First-principles data

## a-InGaZnO4 (cooling rate 3 K/ps), Ga atom (bonded to 4 O at 1.84 to 1.86 Å), defect-free, quenched sample 1
r2SCAN with semicore states results
remark: such values missed their lab check; a learned potential made the glass
⁷¹Ga quadrupole coupling constant (C_Q): 19.6 MHz